Simulation summary

PET-OMAD-S (machine-learned potential) run on Ge4SSe3 [#123] finished: shear modulus (Hill average) = 31.59 GPa, Young's modulus (Hill average) = 81.36 GPa, elastic constant C11 = 105.9 GPa, elastic constant C12 = 71.28 GPa, elastic constant C13 = 13.64 GPa, elastic constant C33 = 166.7 GPa
DFT (PBEsol) run on SnGeS4 [#112], in the SnGeSe4 lattice finished: shear modulus (Hill average) = 8.76 GPa, Young's modulus (Hill average) = 21.48 GPa, elastic constant C11 = 23.12 GPa, elastic constant C12 = 0.42 GPa, elastic constant C13 = 12.65 GPa